Sc4ZrTi2O12 [R-3] | PBE | formation energy referenced to the R-3 phases of Sc4Ti3O12 and Sc4Zr3O12: -6.460 meV/atom